GGA-PBEsol gives Zr2CdC (space group Cmcm) an E_f of -0.66 eV atom⁻¹.
GGA-PBEsol predicts that Ti2TaWMo2Co2 (space group Pmm2, #25) (1 + 1 superlattice) has a mean interatomic distance between tantalum and its 14 nearest neighbouring atoms of 2.849 Å.
HSEsol predicts that CsBaSb (space group P63/mmc, #194) has a second-order elastic constant C33 of 40.25 GPa, a second-order elastic constant C44 of 19.52 GPa, an ω_max(Γ) of the simulation cell of 98.99 cm-1, a Hill-averaged Poisson ratio of 0.215, a polycrystalline longitudinal sound velocity of 2.962 km s⁻¹ and a polycrystalline shear wave velocity of 1.785 km s⁻¹.
GGA-PBEsol gives Pt3Cu2 (space group R-3m) an E_f of -0.05 eV atom⁻¹.